First-principles data

At the transition-state theory on rev-vdW-DF2//r2SCAN+rVV10 level, the reaction Ga(CH3)3(g) + H* → Ga(CH3)2* + CH4(g) (exchange with a surface group; the molecule's C atom bonds to the surface group's H atom, and the rest of the molecule stays on the surface) at a surface Al atom on H-covered AlN(0001) surface (H on three top atoms in four, 1.00 nm² cell) (remark: not checked against measurements; other bonds change too) shows a common logarithm of the barrier-crossing frequency per free site, in s⁻¹, from the gas at 1 Torr and 1100 °C of -3.9, a common logarithm of the barrier-crossing frequency per free site, in s⁻¹, from the gas at 1 Torr and 1350 °C of -3.2 and a common logarithm of the barrier-crossing frequency per free site, in s⁻¹, from the gas at 1 Torr and 1600 °C of -2.6.
At the r2SCAN meta-GGA level, F on O's site in amorphous In-Zn oxide (In:Zn = 1:1) (charge -1, as a fluoride ion, with two electrons trapped near it, with F bonded to In at 2.07 Å, In at 2.22 Å) (remark: a learned potential made the glass; in a larger cell the conduction band may take its electrons) shows a highest defect-mode frequency in the harmonic, fixed-host approximation of 434 1/cm and a net charge on that F (Bader partitioning) of -0.80 e.